Simulation summary

titanium niobium tantalum carbide TiNb2TaC4 (P2/m, No. 10), Hf substitutional on Nb (Hf_{Nb}) (site 1 of 2), Hf doping level: 25% | DFT-r2SCAN | density of states within about 0.4 eV of the Fermi level: 0.303 states/eV per atom